Computed values

gas-phase formation of Rh(SiCl3)Cl2 and SiCl4 from RhCl3 and Si2Cl6 by silylation / ωB97X-D3(BJ) (remark: a ground state's spin is unsure) / bond length r(Rh–Cl) (reactant 1, reacting bond) 2.16 Å / Mayer bond order of the first reactant's reacting rhodium–chlorine bond 1.09 / Hirshfeld partial charge on the Rh atom of the first reactant 0.47 e